Computed values

According to HSE06, orthorhombic ScGeSe3 (space group Cmc21) (-0.5% biaxial strain in the (010) plane) has a calculated band-gap energy of 0.00 eV.